Simulation summary

Task: estimate the transition-state theory on CCSD(T)//PBE0-D3(BJ) result for the gas-phase reaction InCl2(NHMe) → InHCl2 + HN=CH2 (remark: not checked against measurements).
Answer: log10 of the high-pressure rate constant in s⁻¹ (200 °C) -6.0, log10 of the high-pressure rate constant in s⁻¹ (300 °C) -2.6 and log10 of the high-pressure rate constant in s⁻¹ (400 °C) -0.3

Q: What does transition-state theory on r2SCAN-D4//PBE0-D3(BJ) give for the gas-phase reaction In(NHtBu)3 → In(NH2)(NHtBu)2 + Me2C=CH2 (remark: not checked against measurements)?
A: The log10 of the high-pressure rate constant in s⁻¹ (200 °C) is -14.3, the log10 of the high-pressure rate constant in s⁻¹ (300 °C) is -9.6 and the log10 of the high-pressure rate constant in s⁻¹ (400 °C) is -6.2.